Calculated properties

At the HSE12s level, ordered Ba₀.₅Ca₀.₅(100) surface (P4/nmm) (film 14.0 angstroms in thickness) shows a calculated band gap of 0.00 eV.
According to DFT-HSE06, the (110) surface of VRh8 (I4/mmm) (11.3 Å film) has a calculated band gap of 0.00 eV.
At the DFT-HSE06 level, CaLaNiCu (Amm2) shows a calculated band gap of 0.00 eV.
At the HISS level, BaFe₂H₆(101̄1) surface (P6/mmm) (film 12.3 angstroms in thickness) shows a calculated band gap of 0.00 eV.
At the DFT-HSE06 level, HoCuPb (P6₃mc) shows a calculated band gap of 0.00 eV.
At the r2SCAN+rVV10 level, a 2D slab of Sn₃CuO₄ (Amm2) (number of layers: 1) shows a calculated band gap of 0.00 eV.
At the mBEEF level, TiCu₂Ga (Fm3̄m) shows a calculated band gap of 0.00 eV.
According to DFT-HSE06, the (100) surface of CsLiCl2 (P4/nmm) (12.1 Å film) has a calculated band gap of 6.02 eV.
At the PBEsol+DMFT level, WRh₂Co (Ama2) shows a calculated band gap of 0.00 eV.
At the r2SCAN+SOC level, LaCu₂GaGe (P4/nmm) shows a calculated band gap of 0.00 eV.
According to DFT (LDA), the (100) surface of BaIr2BAs (I4mm) (7.9 Å film) has a calculated band gap of 0.00 eV.
According to DFT-HSE06, the (100) surface of IrBiSb (P21/c) (18.3 Å film) has a calculated band gap of 0.00 eV.
At the MS0 level, Ca₅Mg₄Al (P4/mmm) shows a calculated band gap of 0.00 eV.
According to DFT-HSE06, vacancy-ordered double perovskite Rb₂HfCl₆(111) surface (film 5.8 angstroms in thickness) has a calculated band gap of 5.71 eV.
According to HSE12s, TiVRuSn (F4̄3m) (remark: doubtful) has a calculated band gap of 0.62 eV.
According to DFT-HSE06, the (11-20) surface of VHfNbC3 (P3m1) (4.7 Å film) has a calculated band gap of 0.00 eV.
According to DFT-PBEsol, RhPt₂(001) surface (I4₁/amd) (film 11.6 angstroms in thickness) has a calculated band gap of 0.00 eV.
According to DFT-HSE06, TaWN₂(112̄0) surface (P3m1) (film 6.0 angstroms in thickness) (remark: doubtful: the cells may differ in a second way, such as a distortion that only some of them made, so their differences needn't come from the stated change) has a calculated band gap of 0.00 eV.
At the DFT-HSE06 level, Ca₃WN₃ (P6₃/m) shows a calculated band gap of 0.00 eV.
At the DFT-HSE06 level, Nb₅CrMn₄(110) surface (P4/mmm) (film 8.6 angstroms in thickness) shows a calculated band gap of 0.00 eV.
According to DFT-HSE06, tetragonal zircon BiVO₄(100) surface (film 7.3 angstroms in thickness) has a calculated band gap of 4.46 eV.
According to HSEsol, LaAu₄AgGa₂ (R3̄m) has a calculated band gap of 0.00 eV.
According to DFT-PBEsol, tetragonal double perovskite Ba₂HoTaO₆ has a calculated band gap of 0.76 eV.
According to HSE06+D3(BJ), SiGeS2 (Cm) has a calculated band gap of 0.64 eV.
At the HSEsol level, a (100)-oriented slab of RbIn₄I₅ (film thickness ~11 Å, {310}-oriented with respect to the parent cubic axes, Au in place of the outermost In) shows a calculated band gap of 2.13 eV.
According to DFT-HSE06, a (100)-oriented slab of CsVS₃ (approximately 10 Å thick, indexed in the ordered unit cell, with Se on the outermost S sites) has a calculated band gap of 0.80 eV.
At the vdW-DF3-opt2 level, Zr₃Se₄ (C2/m) shows a calculated band gap of 0.00 eV.
At the HISS level, a (100)-oriented slab of ordered In₀.₅Ga₀.₅N (approximately 8 Å in thickness, {11-20}-oriented in the parent hexagonal frame, scandium in place of the outermost indium) shows a calculated band gap of 2.92 eV.
At the DFT (LDA) level, InGa₂Sb₃ (Cmc2₁) shows a calculated band gap of 0.00 eV.
According to r2SCAN+SOC, ordered Ba₀.₅Sr₀.₅(001) surface (Fd3̄m) (film 9.6 angstroms in thickness) has a calculated band gap of 0.00 eV.
At the HSE06+D3(BJ) level, MgZnBi (C2/m) shows a calculated band gap of 0.00 eV.
According to DFT-r2SCAN, SrMnSi (P4/nmm) has a calculated band gap of 0.00 eV.